rock-salt MgS(001), slab thickness = 15.7 Å / HSE06@PBE / ionization potential (IP): 6.17 eV
GaN, (110)-oriented film, ≈10 Å thick, Ga → In substitution at the outermost Ga sites / r²SCAN+D3(BJ) / ionization potential (IP): 4.76 eV